Calculated properties

At the WC level, Ba$_{2}$O$_{6}$PbZr (space group Fm-3m) (ε_[111] = -0.5%, uniaxial) shows an energy relative to the unstrained cell of 0.230 meV/atom and a uniaxial stress, positive in tension of -0.955 GPa.

At the DFT (LDA) level, Al$_{2}$GaN$_{3}$ (space group I4/mmm) (biaxial ε$_{∥}$ = -1.6%, (001) plane) shows an energy relative to the unstrained cell of 7.015 meV/atom and a mean in-plane stress, positive in tension of -8.609 GPa.

According to vdW-DF3-opt1, Cl$_{6}$KMgP (space group P312) (biaxial ε$_{∥}$ = +1.2%, (10-10) plane) has an energy relative to the unstrained cell of 0.737 meV/atom and a mean in-plane stress, positive in tension of 0.375 GPa.

According to PET-MAD-S 1.6 (machine-learned potential), fluorite CdF2 (space group Fm-3m) (-2.25% uniaxial strain along [111], other dimensions held) has an energy relative to the unstrained cell of 3.276 meV/atom and a uniaxial stress, positive in tension of -3.680 GPa.

According to r²SCAN+D3(BJ), 1T-PtS$_{2}$ (biaxial ε$_{∥}$ = -3%, (10-10) plane) has an energy relative to the unstrained cell of 12.75 meV/atom and a mean in-plane stress, positive in tension of -3.806 GPa.

According to PET-MAD-S 1.6 (machine-learned potential), GeO$_{4}$Ti (space group Cmmm) (ε_[001] = -0.75%, uniaxial) has an energy relative to the unstrained cell of 0.760 meV/atom and a uniaxial stress, positive in tension of -3.239 GPa.

At the DFT (LDA) level, AlBO$_{4}$Zn (space group I-4) (biaxial ε$_{∥}$ = -1.6%, (001) plane) shows an energy relative to the unstrained cell of 2.889 meV/atom and a mean in-plane stress, positive in tension of -2.927 GPa.

At the DFT (PBEsol) level, AlB3N4 (space group P-4m2) (-1.5% uniaxial strain along [110]) shows an energy relative to the unstrained cell of 2.434 meV/atom and a uniaxial stress, positive in tension of -6.795 GPa.

At the PET-OMAD-S (machine-learned potential) level, BiS$_{3}$Sc (space group R3c) (ε_[1-100] = -0.8%, uniaxial) shows an energy relative to the unstrained cell of 0.302 meV/atom and a uniaxial stress, positive in tension of -0.500 GPa.

At the vdW-DF3-opt1 level, HfO$_{4}$Sr$_{2}$ (space group Pbam) (biaxial ε$_{∥}$ = -3%, (001) plane) shows an energy relative to the unstrained cell of 21.73 meV/atom and a mean in-plane stress, positive in tension of -8.005 GPa.

According to DFT (PBEsol), CdHgSeTe (space group Pm) (ε_[001] = +1.6%, uniaxial) has an energy relative to the unstrained cell of 0.958 meV/atom and a uniaxial stress, positive in tension of 0.632 GPa.

According to mBEEF, alpha-GeTe (biaxial ε$_{∥}$ = -2.4%, (10-10) plane) has an energy relative to the unstrained cell of 2.976 meV/atom and a mean in-plane stress, positive in tension of -1.351 GPa.

At the TM level, H$_{6}$HfK$_{2}$ (space group P-62m) (biaxial ε$_{∥}$ = +1%, (0001) plane) shows an energy relative to the unstrained cell of 0.620 meV/atom and a mean in-plane stress, positive in tension of 0.886 GPa.

At the DFT (PBEsol) level, AlGa$_{3}$N$_{4}$ (space group P-43m) (ε_[001] = -0.8%, uniaxial) shows an energy relative to the unstrained cell of 0.427 meV/atom and a uniaxial stress, positive in tension of -1.309 GPa.

According to DFT (r2SCAN), CsH$_{2}$NaPd (space group I4mm) (biaxial ε$_{∥}$ = +1.5%, (001) plane) has an energy relative to the unstrained cell of 1.171 meV/atom and a mean in-plane stress, positive in tension of 0.544 GPa.

At the DFT (PBEsol) level, CdPb$_{4}$STe$_{4}$ (space group R-3m) (ε_[1-100] = +1%, uniaxial) shows an energy relative to the unstrained cell of 0.446 meV/atom and a uniaxial stress, positive in tension of 0.470 GPa.

According to DFT (r2SCAN), AgGeHgNaSSe$_{3}$ (space group P1) (+2% biaxial (010) strain at constant perpendicular cell length) has an energy relative to the unstrained cell of 4.914 meV/atom and a mean in-plane stress, positive in tension of 1.464 GPa.

According to DFT (PBEsol), F$_{2}$FeO$_{2}$Sr$_{2}$ (space group I4/mmm) (-3.6% [110] uniaxial strain, lateral dimensions fixed) (remark: doubtful) has an energy relative to the unstrained cell of 9.311 meV/atom and a uniaxial stress, positive in tension of -6.117 GPa.

According to PET-OMat-S (machine-learned potential), wurtzite CdSe (space group P6$_{3}$mc) (+1% biaxial (10-10) strain at constant perpendicular cell length) has an energy relative to the unstrained cell of 1.859 meV/atom and a mean in-plane stress, positive in tension of 0.960 GPa.

At the SG4 level, orthorhombic BaSi$_{2}$ (biaxial ε$_{∥}$ = +1.6%, (010) plane) shows an energy relative to the unstrained cell of 2.602 meV/atom and a mean in-plane stress, positive in tension of 0.960 GPa.

At the DFT (PBEsol) level, AlIn$_{2}$Mg (space group I-4m2) (biaxial ε$_{∥}$ = -3%, (001) plane) (remark: doubtful) shows an energy relative to the unstrained cell of 6.382 meV/atom.

At the DFT (PBEsol) level, fcc Au (biaxial ε$_{∥}$ = -3%, (111) plane) (remark: doubtful) shows an energy relative to the unstrained cell of 21.00 meV/atom.

According to DFT (LDA), Ga$_{2}$Te$_{5}$ (space group I4/m) (+2.4% shear, axes [001] and [110]) has an energy relative to the unstrained cell of 1.005 meV/atom and a shear stress of 0.450 GPa.

At the MACE-MPA-0 (machine-learned potential) level, CdPb$_{6}$STe$_{6}$ (space group R3m) (biaxial ε$_{∥}$ = -0.75%, (0001) plane) shows an energy relative to the unstrained cell of 0.696 meV/atom and a mean in-plane stress, positive in tension of -0.449 GPa.

At the rVV10 level, F$_{3}$W (space group C2/m) (biaxial ε$_{∥}$ = +2.4%, (001) plane) shows an energy relative to the unstrained cell of 12.71 meV/atom and a mean in-plane stress, positive in tension of 6.622 GPa.

At the PET-OMat-S (machine-learned potential) level, Al$_{6}$BGaN$_{8}$ (space group P-4m2) (biaxial ε$_{∥}$ = +2%, (001) plane) shows an energy relative to the unstrained cell of 7.601 meV/atom and a mean in-plane stress, positive in tension of 5.816 GPa.

According to DFT (PBEsol), zinc-blende GeSi (+2.25% [110] uniaxial strain, lateral dimensions fixed) has an energy relative to the unstrained cell of 5.351 meV/atom and a uniaxial stress, positive in tension of 3.509 GPa.

At the vdW-DF2 level, wurtzite AlN (biaxial ε$_{∥}$ = -2.4%, (11-20) plane) shows an energy relative to the unstrained cell of 15.80 meV/atom and a mean in-plane stress, positive in tension of -9.544 GPa.

According to optPBE-vdW, HgZnSSe (space group P3m1) (+1% biaxial strain in the (0001) plane) has an energy relative to the unstrained cell of 1.151 meV/atom and a mean in-plane stress, positive in tension of 0.777 GPa.

According to DFT (r2SCAN), As$_{4}$Ca$_{3}$Cd$_{2}$Cu$_{2}$ (space group P-3m1) (-2.25% biaxial (11-20) strain at constant perpendicular cell length) has an energy relative to the unstrained cell of 10.65 meV/atom and a mean in-plane stress, positive in tension of -3.680 GPa.

At the vdW-DF-cx level, ferroelectric LiTaO3 (space group R3c) (+4.5% biaxial strain in the (0001) plane, other dimensions held) shows an energy relative to the unstrained cell of 33.76 meV/atom and a mean in-plane stress, positive in tension of 10.08 GPa.

At the DFT (PBEsol) level, CsRbLi2Zn2O4 (space group C222) (-2% uniaxial strain along [001]) shows an energy relative to the unstrained cell of 2.070 meV/atom and a uniaxial stress, positive in tension of -2.316 GPa.